Simulation summary

HSE gives LuLaO$_{3}$ (P3m1) a calculated band gap of 5.7 eV. When LuLaO3 (perovskite, Pnma) is measured, the optical gap is 5.6 eV.